First-principles data

Crystal & Space group & Functional & G$_{VRH}$ [GPa] & Young's modulus (Voigt–Reuss–Hill average) [GPa] & Largest normal-mode wavenumber at the simulation cell's Brillouin-zone center [cm-1] & ν (Hill average) & Polycrystalline longitudinal sound velocity [km/s] & Polycrystalline transverse sound velocity [km/s] \\
\hline
YSc$_2$In$_3$TeS$_5$ & Cm, no. 8 & DFT-PBEsol & 16.53 & 40.87 & 301.0 & 0.236 & 3.245 & 1.908 \\